First-principles data

RhTb6Br10 (P-1)
functional: r²SCAN+rVV10
remark: 4f levels left out; 4f moments left out
band-gap shift per unit pressure: -52.4 meV/GPa
calculated band gap volume deformation potential: 1.13 eV
calculated logarithmic volume derivative of the minimum direct bandgap: 0.96 eV
volume scaling exponent of the magnetic moment: 0.27
incompressibility K: 21.6 GPa

Ba(NO2)2·H2O (P65)
functional: DFT-r2SCAN
band-gap shift per unit pressure: -50.9 meV/GPa
calculated band gap volume deformation potential: 1.38 eV
calculated logarithmic volume derivative of the minimum direct bandgap: 1.16 eV
incompressibility K: 27.0 GPa

RhCo5O8 (R-3m)
functional: r²SCAN+U
band-gap shift per unit pressure: 7.1 meV/GPa
calculated band gap volume deformation potential: -1.46 eV
calculated logarithmic volume derivative of the minimum direct bandgap: -1.46 eV
volume scaling exponent of the magnetic moment: 1.62
incompressibility K: 207 GPa

MoF3 (R-3c)
functional: r²SCAN+U
band-gap shift per unit pressure: -7.2 meV/GPa
calculated band gap volume deformation potential: 0.16 eV
calculated logarithmic volume derivative of the minimum direct bandgap: -0.66 eV
volume scaling exponent of the magnetic moment: -0.01
incompressibility K: 22.4 GPa